DFT results

With r2SCAN+rVV10, we obtain for a surface Mo atom (bonded to 10 Mo, and to O of the adsorbate; 0.1 Å above the adsorbate-free surface's top heavy atom) beside intact adsorbed SiMe3(OEt) on clean Mo(110) (areal coverage of 0.89 per square nanometer) a shortest bond length Mo-Mo of 2.72 Å, a longest bond length Mo-Mo of 3.17 Å and a bond length Mo-O (to the adsorbate) of 2.36 Å.